compound & space group & functional & result \\
\hline
Cu$_{2}$Ag$_{2}$Pt$_{3}$ & I4mm & vdW-DF3-opt2 & near-Fermi-level density of states (DOS, window half-width ≈ 0.2 eV) 0.654 states/eV per atom \\
Cu12Si5 & R32 & PET-OMat-S (machine-learned potential) & incompressibility 132 GPa \\